DFT results

* monoclinic zirconium dioxide, nitrogen interstitial (N_{i}), overall spin moment 0 μB when the defect charge is -1, 1 μB when it is -2: r2SCAN (remark: a lower electronic state was found; one charge is never the lowest (negative U); one vibration describes it poorly; the host also self-traps holes; from an extrapolated curve; such barriers missed their lab check, and real ones can be far lower) hole capture barrier from Marcus theory (initial charge state -2) 0.06 eV
* diamond cubic silicon [Fd-3m], platinum on a lattice site next to indium on a lattice site (Pt_{Si}–In_{Si}), overall spin moment 1 μB when the defect charge is 0, 0 μB when it is -1: HISS (remark: other motions may carry the capture; such barriers missed their lab check, and real ones can be far lower) hole capture barrier from Marcus theory (initial charge state -1) 0.57 eV
* rutile titanium dioxide, technetium substitutional on titanium (Tc_{Ti}), overall spin moment 2 μB when the defect charge is -1, 3 μB when it is -2: HSE06 (remark: other motions may carry the capture; depends on the cell's size; the host also self-traps holes; from an extrapolated curve; such barriers missed their lab check, and real ones can be far lower) hole capture barrier from Marcus theory (initial charge state -2) 1.51 eV
* baddeleyite-type hafnia, hafnium monovacancy next to a tungsten substitutional on hafnium (V_{Hf}–W_{Hf}), overall spin moment 0 μB when the defect charge is 0, 1 μB when it is -1: DD-r2SCAN (remark: one charge is never the lowest (negative U); the carrier changes its orbital on the way; one vibration describes it poorly; the host also self-traps holes; from an extrapolated curve; such barriers missed their lab check, and real ones can be far lower) hole capture barrier from Marcus theory (initial charge state -1) 0.17 eV
* 4H-SiC [P63mc], N on C's site next to O on C's site, on the hexagonal site of C and the hexagonal site of C, net spin 1 μB at charge +2 and 0 μB at charge +1, in a metastable form at charge +1: HSE06 (remark: the pair isn't bound at some charges; other motions may carry the capture; such barriers missed their lab check, and real ones can be far lower) Marcus barrier for conduction-band electron capture by the +2 charge state 0.07 eV
* bixbyite indium(III) oxide [Ia-3], bromine substitutional on oxygen (Br_{O}), overall spin moment 1 μB when the defect charge is +2, 0 μB when it is +1: r2SCAN (remark: one charge would lose its carrier to a band; from an extrapolated curve; such barriers missed their lab check, and real ones can be far lower) Marcus barrier for conduction-band electron capture by the +2 charge state 0.32 eV
* C [Fd-3m], Sc on C's site, net spin 0 μB at charge +1 and 1 μB at charge 0: r2SCAN (remark: the spin is unsure; may be a broken-symmetry spin state; such barriers missed their lab check, and real ones can be far lower) hole capture barrier from Marcus theory (initial charge state 0) 0.11 eV
* monoclinic gallium(III) oxide, molybdenum substitutional on gallium (Mo_{Ga}), Ga site with 6 O ligands, mean bond length 2.00 Å, net spin moment 1 μB when the charge is +2 and 2 μB when it is +1: HISS (remark: the carrier changes its orbital on the way; such barriers missed their lab check, and real ones can be far lower) Marcus barrier for conduction-band electron capture by the +2 charge state 0.80 eV
* hexagonal La2O3 [P-3m1], Cr on La's site, net spin 3 μB at charge 0 and 4 μB at charge -1: DD-r2SCAN (remark: one vibration describes it poorly; the host also self-traps holes; such barriers missed their lab check, and real ones can be far lower) hole capture barrier from Marcus theory (initial charge state -1) 0.32 eV
* wurtzite aluminum nitride, nitrogen monovacancy next to a hafnium substitutional on aluminum (V_{N}–Hf_{Al}), overall spin moment 2 μB when the defect charge is 0, 1 μB when it is -1: HISS (remark: such barriers missed their lab check, and real ones can be far lower) Marcus barrier for conduction-band electron capture by the 0 charge state 0.35 eV
* cubic zinc telluride, hydrogen interstitial (H_{i}), overall spin moment 0 μB when the defect charge is +1, 1 μB when it is 0: HISS (remark: one charge is never the lowest (negative U); such barriers missed their lab check, and real ones can be far lower) Marcus barrier for conduction-band electron capture by the +1 charge state 0.00 eV, ΔEb for hole capture, q = 0 (classical, from potential energy curves along the configuration coordinate) 0.86 eV, hole capture barrier from Marcus theory (initial charge state 0) 0.30 eV
* alpha-aluminum oxide [R-3c], vanadium substitutional on aluminum, overall spin moment 1 μB when the defect charge is +1, 2 μB when it is 0: HSE06 (remark: such barriers missed their lab check, and real ones can be far lower) hole capture barrier from Marcus theory (initial charge state 0) 0.42 eV
* cubic gallium arsenide, hydrogen interstitial next to an arsenic monovacancy (H_{i}–V_{As}), overall spin moment 1 μB when the defect charge is +1, 0 μB when it is 0: HSE06 (remark: one charge is never the lowest (negative U); one vibration describes it poorly; from an extrapolated curve; such barriers missed their lab check, and real ones can be far lower) Marcus barrier for conduction-band electron capture by the +1 charge state 0.04 eV, ΔEb for hole capture, q = 0 (classical, from potential energy curves along the configuration coordinate) 0.10 eV, hole capture barrier from Marcus theory (initial charge state 0) 0.06 eV
* orthorhombic disilicon dinitride oxide (Si2N2O) [Cmc21], iron substitutional on silicon (Fe_{Si}), overall spin moment 4 μB when the defect charge is 0, 5 μB when it is -1: DD-r2SCAN (remark: such barriers missed their lab check, and real ones can be far lower) hole capture barrier from Marcus theory (initial charge state -1) 0.16 eV
* beta-Si3N4 [P63/m], Ge on Si's site next to interstitial H, net spin 0 μB at charge +1 and 1 μB at charge 0: HISS (remark: it has rearranged away from the named sites; one charge is never the lowest (negative U); one vibration describes it poorly; from an extrapolated curve; such barriers missed their lab check, and real ones can be far lower) Marcus barrier for conduction-band electron capture by the +1 charge state 0.07 eV, hole capture barrier from Marcus theory (initial charge state 0) 0.09 eV
* cubic Y2O3 [Ia-3], Sb on Y's site, on the Y site with 6 O neighbours at a mean 2.28 Å, net spin 0 μB at charge -2 and 1 μB at charge -3: r2SCAN (remark: it has rearranged away from the named sites; one charge is never the lowest (negative U); one vibration describes it poorly; one charge would lose its carrier to a band; from an extrapolated curve; such barriers missed their lab check, and real ones can be far lower) Marcus barrier for conduction-band electron capture by the -2 charge state 0.48 eV